Computed values

Crystal & Space group & System & Functional & E$_{surf}$ [J/m^2] \\
\hline
Mg5Zn & P4/mmm & (103) surface, ending in Mg over Mg and MgZn & r2SCAN & 0.64 \\
TaCuO$_3$ (110) surface & C2/m & top layer O, then O and Cu & r2SCAN & 0.75 \\
double perovskite BiNaCs$_2$F$_6$ (111) surface & - & top layer half a layer of Na, then CsF$_3$ & r2SCAN & 0.38 \\
Ca$_5$Sr$_4$ (100) surface & I4/mmm & top layer half a layer of Sr$_2$Ca, then 2 Ca & r2SCAN & 0.49 \\
Bi$_2$BaO$_6$ (111) surface & Fddd & top layer O, then O, Ba and O & r2SCAN & 0.91 \\
BaNbF7 & P21/m & (10-1) surface, ending in F over 2 F & r2SCAN & 0.33 \\
NiLaSb (10$\bar{1}$0) surface & P6$_3$/mmc & top layer half a layer of La, then NiSb & r2SCAN & 1.25 \\
FeZnF$_4$ (100) surface & Cmmm & top layer F, then ZnFeF$_2$ & r²SCAN+U & 0.74 \\